Calculated properties

Crystal; Symmetry; System; Functional; Remark; Result
quartz (silicon dioxide); P3_221; missing silicon atom (V_{Si}), charge -3, spin 1/2, about C1 symmetry, nucleus: O with 2 Si at 1.61 to 1.62 Å, part of the defect, 3.55 Å from the atom with the most spin; r²SCAN on HSE06 geometries; "HSE06, which gave the structure, may spread the hole too far; in a test radical the isotropic part was over 25% off the all-electron value"; "isotropic hyperfine interaction with the oxygen-17 nucleus 0.11 MHz; axial component of the ¹⁷O hyperfine tensor, (A∥ − A_iso)/2 -0.17 MHz"
monoclinic hafnia; -; manganese-for-hafnium substitution (Mn_{Hf}), charge -2, spin 5/2, about C1 symmetry, nucleus: O with 2 Hf at 1.98 to 1.99 Å and 1 Mn at 2.24 Å, 2.24 Å from the atom with the most spin; r²SCAN on HSE06 geometries; in a test radical the isotropic part was over 25% off the all-electron value; "isotropic hyperfine interaction with the oxygen-17 nucleus -7.85 MHz; axial component of the ¹⁷O hyperfine tensor, (A∥ − A_iso)/2 -1.45 MHz"
α-aluminum oxide; -; oxygen self-interstitial neighboring the oxygen self-interstitial (O_{i}–O_{i}), charge +1, spin 1/2, about C1 symmetry, nucleus: O with 1 O at 1.39 Å and 2 Al at 1.79 to 1.84 Å, part of the defect, 3.36 Å from the atom with the most spin; HSE; -; "isotropic hyperfine interaction with the oxygen-17 nucleus -0.49 MHz; axial component of the ¹⁷O hyperfine tensor, (A∥ − A_iso)/2 -2.73 MHz; ¹⁷O quadrupole coupling constant -19.0 MHz; η 0.38; Voronoi spin population of the atom 0.006 electrons; p-orbital spin population in the atom's PAW sphere 0.005 electrons"